{"compound": "Cs2NiSbAs", "space_group": "P21/m", "method": "DFT (r2SCAN)", "calculated VBM–CBM gap [eV]": 0.68}